rev-vdW-DF2 predicts that an adsorbed hydrogen atom on a rhodium (211) surface already bearing 2.2 acetylacetonate groups per square nanometer (1.78 nm² cell, acac: acetylacetonate) has a shortest H-Rh distance (adsorbate H, surface Rh) of 1.81 Å. rev-vdW-DF2 gives H₂ adsorbed on the Cl-precovered (6.9 nm⁻²), Al/Rh-terminated RhAl(110) surface (surface cell area 1.01 nm²) a shortest H-Rh distance (adsorbate H, surface Rh) of 1.73 Å and a H–H bond length in the adsorbate of 0.90 Å.